Computed values

When Ni2O3 [Ia-3, #206] is calculated with r2SCAN+U, the volume is 9 Å³ per atom. When MnCo5Pt6 [P2/m, #10] is calculated with r²SCAN, the volume is 14 Å³ per atom.